DFT results

Compound & Method & Remark & log10 of the forward reaction rate per site in s⁻¹ at unit coverages and 200 °C & log10 of the forward reaction rate per site in s⁻¹ at unit coverages and 300 °C & log10 of the forward reaction rate per site in s⁻¹ at unit coverages and 400 °C & log10 of the site-normalized backward rate constant in s⁻¹ at unit coverages, 300 °C \\
\hline
Langmuir–Hinshelwood step cyclo[C(CC)CHCHC(CH2)CHCH](a) + O(a) → cyclo[C(CC)CHCHC(CH)CHCH](a) + OH(a) over Ru(0001) & harmonic transition-state theory on optB88-vdW//rev-vdW-DF2 & the same calculation in rev-vdW-DF2 missed its lab check on barriers & -3.8 & -0.8 & 1.2 & 5.7 \\